## Mg2CoIn [Cmcm]
r2SCAN results
log moment slope with log volume: 1.32
hydrostatic bulk modulus: 54.6 GPa

## Ra3SrBi2O9 [P-3m1]
r2SCAN results
distance to the next valence band: 0.00 eV

## Ca2PtCu2 [Immm]
r2SCAN results
remark: metallic, and in good metals electrons carry most of the heat
bulk over shear modulus: 2.90
longitudinal sound speed: 3.92 km/s
transverse sound speed: 1.90 km/s
mean sound speed: 2.14 km/s
Debye temperature: 236 K
minimum lattice thermal conductivity: 0.59 W/(m K)

## FeVSe3 [P1]
r2SCAN+rVV10 results
mean Bader basin volume (Fe): 12.7 Å³
mean Bader basin volume (V): 10.5 Å³
mean Bader basin volume (Se): 28.2 Å³